* MgSnCdZnO4 (Pmmm): LDA (remark: doubtful: it includes the strain energy of another functional's geometry) alloy formation enthalpy from the P4/mmm parent compounds Mg2CdZnO4 and Sn2CdZnO4 65.87 meV per atom